First-principles data

- Br8 Ce1 Cs1 Zn2 in R$\bar{3}$: HSE06 hybrid DFT max abs(m) in Ce atomic spheres 0.99 Bohr magnetons
- Ag1 Br4 Mn1 Tl1 in P2$_{1}$/m: HSE06 hybrid DFT max abs(m) in Mn atomic spheres 4.40 Bohr magnetons